* Ni2Zn2Ge, (10-10) film, about 14 Å thick (on the ordered crystal's own axes), with Co for the outermost Ni: PBEsol electronic density of states near the Fermi level (within about 0.2 eV) 0.551 states/eV per atom, spin polarization near the Fermi level -12.94 %, largest local magnetic moment (spin contribution) 0.486 Bohr magnetons
* double perovskite tricalcium tellurate, Cd_Ca center (6-fold site), substituted fraction x = 1/12: HSE06 a-axis length 5.562 Å, b-axis lattice constant 5.798 Å, c 9.736 Å, mean dopant-site bond length (CN = 6) 2.302 Å, change in average atomic volume -0.363 %
* S4Sc5Si (space group I4/m): LDA electronic density of states near the Fermi level (within about 0.2 eV) 0.438 states/eV per atom
* 3R delafossite CuO2Y, Nb_Cu center, doped with 25% niobium: MS1 (remark: doubtful: the cells may differ in a second way, such as a distortion that only some of them made, so their differences needn't come from the stated change) largest local magnetic moment (spin contribution) 1.310 Bohr magnetons
* UWC2 (space group Pnma), (100) surface, 11.2 Å film: HSE06 electronic density of states near the Fermi level (within about 0.2 eV) 0.366 states/eV per atom
* AlAsGaSb (space group Cmmm): PET-OMAD-S (machine-learned potential) bulk modulus B_0 51 GPa
* Mg2Si (dimagnesium silicide) (space group Fm-3m), Sb_Si center, substituted fraction x = 1/16: r²SCAN (remark: doubtful) substitution energy E_sub -0.50 eV
* Sr2In3 (space group C2/m): r²SCAN electronic density of states near the Fermi level (within about 0.4 eV) 0.673 states/eV per atom
* Ag3W5 (space group Immm): PBEsol electronic density of states near the Fermi level (within about 0.2 eV) 0.651 states/eV per atom
* Cu2O4SiZn (space group C2/m): PBEsol frequency of the lowest Γ-point optical mode (negative values denote imaginary frequencies) 116.6 1/cm
* NiSi2Zr2 (space group C2/m), Sb_Si center (4-fold site), substituted fraction x = 1/12: HSE06 electronic density of states near the Fermi level (within about 0.4 eV) 0.409 states/eV per atom
* CrIr4(001) slab (space group I4/m), 9.4 Å thin film: r²SCAN electronic density of states near the Fermi level (within about 0.2 eV) 0.944 states/eV per atom, spin polarization near the Fermi level 18.78 %, largest local magnetic moment (spin contribution) 3.454 Bohr magnetons
* orthorhombic tungsten(IV) telluride: r2SCAN+rVV10 formation energy from the elements -0.11 eV/atom [measured: formation enthalpy -38 kJ/mol (single crystal, 298.15 K, fluorine combustion calorimetry)]
* BiP2S2Sb (space group P1): rVV10 mean atomic volume 27.4 Å³/atom
* Pt2SnU(11-20) slab (space group P6_3/mmc), 6.2 Å thin film: PBEsol mean nearest-neighbour distance 2.688 Å, geometric slab thickness excluding atomic radii 4.514 Å, minimum atomic pair distance r_min 2.638 Å
* Au4La3Sn2 (space group C2/m): PBEsol Θ_D (elastic) 208.0 K
* ThCr2Si2-type BaRu2As2 (space group I4/mmm), (101) surface, 11.8 Å film: r²SCAN electronic density of states near the Fermi level (within about 0.2 eV) 0.567 states/eV per atom
* B4Mn3 (space group C2/m): r²SCAN a-axis length 4.204 Å, b-axis lattice constant 12.88 Å, c 2.943 Å, calculated density 6.071 g/cm3, mean nearest-neighbour distance 1.934 Å, average distance from Mn to its 7 nearest neighbors 2.210 Å [measured: B4Mn3 (orthorhombic, Immm): density 5.98 g/cm³ (theoretical density from lattice)]
* Au2CuIn2Sn (space group R3m), neutral Cu_Au center (next to 1 Cu, 4 In and 3 Sn), 24-atom supercell, elemental reference states: r²SCAN defect formation energy 0.61 eV
* PdTa (space group P4/nmm), Au_Pd center, substituted fraction x = 1/16: PBEsol substitution energy E_sub 0.51 eV
* FePt3V2(010) slab (space group Cmmm), 17.0 Å thin film: r²SCAN (remark: not the ground state; doubtful) calculated energy gap 0.00 eV
* GaTi3Zn2(101) slab (space group P4/mmm), 8.1 Å thin film: r²SCAN electronic density of states near the Fermi level (within about 0.2 eV) 1.250 states/eV per atom
* CoAg3Cu2 (space group C2/m), (100) surface, 8.2 Å film: HSE06 (remark: doubtful) work function φ 4.30 eV
* V2Mo3Cr4 (space group P-3m1): PET-OMat-S (machine-learned potential) bulk modulus B_0 229 GPa
* AlAu2 (space group Cmc2_1): GAM electronic density of states near the Fermi level (within about 0.4 eV) 0.185 states/eV per atom
* GaRhZr (space group P-62m), Sc_Zr center, doped with 5.56% scandium: HSE06 (remark: doubtful: the cells may differ in a second way, such as a distortion that only some of them made, so their differences needn't come from the stated change) electronic density of states near the Fermi level (within about 0.4 eV) 0.421 states/eV per atom
* O6PbSr2Ti (space group P2_1/c), F_O center (site 2 of 3), substituted fraction x = 1/24: AM05 (remark: doubtful: it includes the strain energy of another functional's geometry) substitution energy E_sub -1.45 eV
* Al3Ge2Mg3Zn(10-10) slab (space group P-62m), 17.5 Å thin film: vdW-DF-cx work function φ 3.86 eV
* Ga4PtRu2 (space group I4/mmm), Ir_Pt center, substituted fraction x = 1/4: r2SCAN+rVV10 electronic density of states near the Fermi level (within about 0.4 eV) 0.331 states/eV per atom
* LaRhGe2 (space group Cmcm), (001) surface, 4.3 Å film: vdW-DF2 work function φ 3.80 eV
* AlGaZn2Zr2(11-20) slab (space group P-6m2), 8.5 Å thin film: rev-vdW-DF2 work function φ 4.58 eV
* CdF6K2Na (space group I4/m): HISS (remark: doubtful: the average over energy may be far from the value at the Fermi level itself, and can even change the other way) electronic density of states near the Fermi level (within about 0.2 eV) 0.837 states/eV per atom